reaction Ti(C6H6)2* → Ti(cyclo[CCHCHCHCHCH])(C6H6)* + H* on Si-terminated C54-TiSi2(111)
functional: r²SCAN+rVV10//rev-vdW-DF2
remark: this method puts whole depositions too far uphill
reaction energy for separately adsorbed reactants and products: -0.49 eV